Compound & Space group & Case & Theory & Result \\
\hline
C2GaInMn6 & Fm-3m, #225 & +2% strain along [001], no Poisson relaxation & r2SCAN & wavenumber of the lowest-lying optical phonon at the Brillouin zone centre (negative if imaginary) 97.13 1/cm \\
Ni2SnTi & Fm-3m, #225 & - & LDA & wavenumber of the lowest-lying optical phonon at the Brillouin zone centre (negative if imaginary) 112.3 1/cm \\
GeSi5C5Sn & P3m1 & -0.8% biaxial strain in the (0001) plane & r2SCAN & wavenumber of the lowest-lying optical phonon at the Brillouin zone centre (negative if imaginary) 75.23 1/cm \\
AsAuCu2Te4 & I-42m, #121 & at the lattice parameters of AgCu2AsTe4 & PET-OMat-S (machine-learned potential) & wavenumber of the lowest-lying optical phonon at the Brillouin zone centre (negative if imaginary) 38.04 1/cm \\
CoPd7 & I4/mmm, #139 & - & r2SCAN & wavenumber of the lowest-lying optical phonon at the Brillouin zone centre (negative if imaginary) 98.14 1/cm \\
hexagonal Sb2Te & P-3m1, #164 & ε_biax = +3% in the (0001) plane & rVV10 & wavenumber of the lowest-lying optical phonon at the Brillouin zone centre (negative if imaginary) 25.49 1/cm \\
Ti2TaSi3 & P2/m & - & PBEsol & wavenumber of the lowest-lying optical phonon at the Brillouin zone centre (negative if imaginary) 36.71 1/cm \\
Ag3Pt4Zn & I4/mmm, #139 & - & r2SCAN & wavenumber of the lowest-lying optical phonon at the Brillouin zone centre (negative if imaginary) 62.60 1/cm \\
Pt3SSe3Te2 & P3m1, #156 & - & rev-vdW-DF2 & wavenumber of the lowest-lying optical phonon at the Brillouin zone centre (negative if imaginary) 20.05 1/cm \\
Na2PbHgCl6 & R3 & - & r2SCAN & wavenumber of the lowest-lying optical phonon at the Brillouin zone centre (negative if imaginary) 51.27 1/cm; average electronic part of the relative permittivity 3.513; n_∞ (orientational average) 1.874; Δn (n_e − n_o) 0.008 \\
AlGaIn2S4 & P1, #1 & at the lattice parameters of In2AlGaSe4 & r2SCAN & wavenumber of the lowest-lying optical phonon at the Brillouin zone centre (negative if imaginary) 10.31 1/cm; n_∞ (orientational average) 2.532 \\
AlIn3N6Sc2 & P3m1, #156 & - & r2SCAN & wavenumber of the lowest-lying optical phonon at the Brillouin zone centre (negative if imaginary) 72.66 1/cm; κ_l,avg (300 K) 5.448 W m⁻¹ K⁻¹; κ_lat ⊥ c at 300 K 6.035 W m⁻¹ K⁻¹; average κ_L at 300 K (isotopically pure) 5.451 W m⁻¹ K⁻¹ \\
Au2Cu2SbSn & I4mm, #107 & ε_biax = -2% in the (001) plane & MACE-MPA-0 (machine-learned potential) & wavenumber of the lowest-lying optical phonon at the Brillouin zone centre (negative if imaginary) 41.63 1/cm \\
O12PbSr4Zr3 & Im-3m, #229 & - & MACE-MPA-0 (machine-learned potential) & wavenumber of the lowest-lying optical phonon at the Brillouin zone centre (negative if imaginary) -171.2 1/cm \\
Ga2In3P2Sb3 & R3m, #160 & under uniaxial strain of +1% in the [0001] direction & PBEsol & wavenumber of the lowest-lying optical phonon at the Brillouin zone centre (negative if imaginary) 26.97 1/cm \\
GaIr & P63/mmc, #194 & - & WC & wavenumber of the lowest-lying optical phonon at the Brillouin zone centre (negative if imaginary) 109.2 1/cm \\